| Formula | Space group | Case | Theory | Result |
|---|---|---|---|---|
| SnTiO3 | Amm2 | at 5 GPa | DFT (PBEsol) | length of lattice vector a 3.821 Å; b-axis length 5.534 Å; c lattice constant 5.639 Å; D_calc 5.976 g/cm³; mean NN distance 1.926 Å; distance from tin to the furthest atom in its first coordination sphere 2.474 Å |
| trigonal YScInN3 | P3m1, no. 156 | -2% uniaxial strain along [0001] | DFT (PBEsol) | length of lattice vector a 3.337 Å; c lattice constant 7.791 Å; D_calc 6.425 g/cm³; mean NN distance 2.299 Å; shortest Sc nearest-neighbour distance 2.245 Å; distance from scandium to the furthest atom in its first coordination sphere 2.312 Å |